At the DFT (PBEsol) level, wurtzite AlN doped with 41.7% Gd on the cation sites (stress-free, one quasi-random Al28Gd20N48 cell, single domain) (remark: not checked against measurements) shows an elastic constant C<sub>11</sub> of 210 GPa, an elastic constant C<sub>12</sub> of 115 GPa, an elastic constant C<sub>13</sub> of 116 GPa, an elastic constant C<sub>33</sub> of 195 GPa and an elastic constant C<sub>44</sub> of 58 GPa.
According to DFT (PBEsol), polar orthorhombic (Pca21) HfO2 with Ce on 12.5% of the cation sites ((111) film at -2% biaxial strain, one quasi-random Hf28Ce4O64 cell, single domain, axis 1 the long one and 3 along the polarization as counted from fluorite) (remark: not checked against measurements) has an elastic constant C<sub>11</sub> of 396 GPa, an elastic constant C<sub>22</sub> of 397 GPa, an elastic constant C<sub>33</sub> of 387 GPa, an elastic constant C<sub>23</sub> of 148 GPa, an elastic constant C<sub>13</sub> of 144 GPa and an elastic constant C<sub>12</sub> of 170 GPa.